DFT results

[DFT-r2SCAN] CaPt5Si2 (space group Immm): nearest neighbours (Pt–Si) = 2.33 Å, nearest neighbours (Ca–Si) = 3.16 Å
[DFT-r2SCAN] BaCoZn2Ga (space group P4/mmm): elastic constant (C11) = 165 GPa, elastic constant (C12) = 13.1 GPa, elastic constant (C13) = 7.4 GPa, elastic constant (C33) = 183 GPa, elastic constant (C44) = 21.0 GPa, elastic constant (C66) = 25.7 GPa
[DFT-r2SCAN] CsEu(BH4)3 (space group P21212): net moment = 0.41 μB per atom
[r2SCAN+U] Ba2BiMnO6 (space group Fm-3m): net moment = 0.00 μB per atom
[r2SCAN+rVV10] YScSb (space group I4/mmm): mean Bader basin volume (Y) = 18.8 Å³, mean Bader basin volume (Sc) = 17.1 Å³, mean Bader basin volume (Sb) = 41.1 Å³
[r2SCAN+U+rVV10] Na2Mn2(C2O4)(SO3)2·2H2O (space group C2/c): Curie Weiss temperature = -17 K
[r2SCAN+rVV10] C20H36Cl2CuN12O8 (space group P-1): electron density of states mass = 7.6 m_e, effective density of conduction states at 300 K = 5.3e+20 per cm³, distance to the next conduction band of its spin = 0.40 eV, distance to the conduction bottom of the other spin = 0.44 eV, hole mass = 9.2 m_e, hole density of states mass = 6.3 m_e
[r2SCAN+rVV10] CsAgTcCl6 (space group P-31c): energy above hull = 78 meV/atom, cohesive energy = 3.32 eV/atom, density = 3.14 g/cm³